Simulation summary

| crystal | space group | system | method | result |
|---|---|---|---|---|
| ScTa$_{3}$N$_{6}$ | C2 | - | r2SCAN meta-GGA | cell volume per atom 12 Å³ per atom |
| Cr$_{3}$Ir$_{4}$MoO$_{20}$ | P1 | pair: Cr Mo | a learned potential, in random cells that it relaxed and DFT didn't | ordering energy ΔE$_{ord}$ from a machine-learned interatomic potential, in cells optimised with that potential and not with DFT 1 meV/atom |
| YNiCoO4 | P21/m | - | PET-OMat, harmonic, on a structure that the potential relaxed and DFT didn't | minimum optical mode frequency at Γ from a machine-learning force field (MLFF, imaginary modes negative) 19 1/cm; ML-potential frequency of the top Gamma-point phonon excluding the LO shift 639 1/cm; lowest vibrational wavenumber among modes that double the unit cell (machine-learned force field, negative when imaginary) 10 1/cm; MLIP minimum phonon frequency ω$_{min}$ (negative if imaginary, otherwise 0) 0 1/cm; phonon ω$_{max}$ (MLIP) 646 1/cm; mean phonon frequency ⟨ω⟩ (MLIP) 348 1/cm |
| Cs$_{3}$AgI$_{2}$(01$\bar{1}$4) | P$\bar{3}$m1 | - | r2SCAN meta-GGA | surface energy 0.1 J/m^2 |
| Li$_{5}$N | R$\bar{3}$m | - | r2SCAN meta-GGA | cell volume per atom 16 Å³ per atom |
| Zn$_{2}$ZrTiTe$_{6}$ | Pm | - | r2SCAN+rVV10 | cell volume per atom 29 Å³ per atom |
| TiCrGe | P4/nmm | - | PBEsol+DMFT at 600 K with a fixed double counting | magnetic-ion contribution to the states at the poorer edge of the DMFT gap (0 if there is no gap or a wide band sets it) 0.00 % |
| CaMn$_{4}$Al$_{8}$ | I4/mmm | double counting: fixed, kelvin: 600 | r2SCAN+DMFT at 600 K with a fixed double counting, paramagnetic | largest single-axis instantaneous local moment from dynamical mean-field theory 2.44 Bohr magnetons |
| CdZnSb$_{4}$ | F222 | spin-unpolarized | r2SCAN+rVV10 | cell volume per atom 29 Å³ per atom |
| Ni$_{2}$SeS | P4/nmm | - | r2SCAN+rVV10 | ρ 5.58 g/cc; energy relative to competing phases 143 meV/atom; crystal binding energy relative to isolated atoms 4.19 eV/atom; Fermi-level density of states 1.11 per eV per atom |
| Mg11Ti4O16 | C2 | - | r2SCAN+U | ρ 3.89 g/cc; energy relative to competing phases 57 meV/atom |
| Sr$_{2}$RhO$_{5}$ | Pna2$_{1}$ | - | r2SCAN meta-GGA | magnetization M 0.0 μB per atom |
| BaMgVF$_{6}$ | C2 | - | r2SCAN+U | cell volume per atom 15 Å³ per atom |
| ZnWN2 | P63mc | - | r2SCAN meta-GGA | magnetization M 0.0 μB per atom |
| NiTi6N7 | P21/m | (102) surface | r2SCAN meta-GGA | electron work function 3.4 eV |
| gadolinium aluminate perovskite | Pnma | - | r2SCAN meta-GGA | spin-spiral energy gain over the lowest collinear state 0.0 meV per magnetic atom; deviation from collinearity of the nearest mutually rotated spins in the spin spiral 0.00 degrees; spin rotation per unit length along the spiral propagation direction 0 ° per nm |